{"formula": "reaction Rh(C2H4)2(acac)* → Rh(C2H4)(acac)* + C2H4* on Rh(111) precovered with 10.2 Si per nm²", "case": "1.57 nm² cell, acac: acetylacetonate", "xc": "harmonic transition-state theory on RPBE//rev-vdW-DF2", "remark": "the surface itself rearranges; a bond is so stretched that an adsorbate may be little more than its pieces; an adsorbed state may be short-lived; no saddle was found on the path; may be too fast, as any rise to the separated fragments isn't counted; further bonds break past the saddle", "log10 of the forward rate constant in s⁻¹ (200 °C)": 13.0, "log10 of the forward rate constant in s⁻¹ (300 °C)": 13.1, "log10 of the forward rate constant in s⁻¹ (400 °C)": 13.1}
{"formula": "the reaction Si2H6* → 2 SiH3* on Mo(110) precovered with 7.1 F per nm²", "case": "1.12 nm² cell", "xc": "harmonic transition-state theory on rev-vdW-DF2", "remark": "this method missed its lab check on clean surfaces' barriers; the layer rearranges into a higher form than its reference, and a lower one may exist; an adsorbate has partly split; an adsorbed state may be short-lived; it may split as it lands; no saddle, and the path may rise further", "log10 of the forward rate constant in s⁻¹ (200 °C)": 9.4, "log10 of the forward rate constant in s⁻¹ (300 °C)": 10.0, "log10 of the forward rate constant in s⁻¹ (400 °C)": 10.4}
{"formula": "elementary step Ir(acac)(CO)2* → Ir(CH3C(O)CC(CH3)O)(CO)2* + H* on Al-precovered Ir(111) (11.2 Al/nm²)", "case": "1.61 nm² cell, acac: acetylacetonate", "xc": "harmonic transition-state theory on r2SCAN+rVV10//rev-vdW-DF2", "remark": "the same calculation in rev-vdW-DF2 missed its lab check on clean surfaces' barriers; the surface itself rearranges; a bond is so stretched that an adsorbate may be little more than its pieces; the layer rearranges into a higher form than its reference, and a lower one may exist; it may split as it lands; the barrier may be far too high, as the path may not begin at the reactant's lowest pose; the search may have missed a lower arrangement of the layer; the barrier may be too low, as DFT didn't follow the whole path; may be too fast, as any rise to the separated fragments isn't counted", "log10 of the forward rate constant in s⁻¹ (200 °C)": -0.1, "log10 of the forward rate constant in s⁻¹ (300 °C)": 2.0, "log10 of the forward rate constant in s⁻¹ (400 °C)": 3.6}
{"formula": "reaction Ni(tmeda)Cl2* → Ni(tmeda)Cl* + Cl* on Al/Ni-terminated NiAl(110) precovered with 6.1 Cl per nm²", "case": "1.64 nm² cell, tmeda: tetramethylethylenediamine", "xc": "harmonic transition-state theory on rev-vdW-DF2", "remark": "this method missed its lab check on clean surfaces' barriers; the barrier may be too high, as the path starts above the reactants' lowest state; the layer rearranges into a higher form than its reference, and a lower one may exist; the search may have missed a lower arrangement of the layer; no saddle was found on the path; may be too fast, as any rise to the separated fragments isn't counted", "log10 of the forward rate constant in s⁻¹ (200 °C)": 7.8, "log10 of the forward rate constant in s⁻¹ (300 °C)": 8.9, "log10 of the forward rate constant in s⁻¹ (400 °C)": 9.6}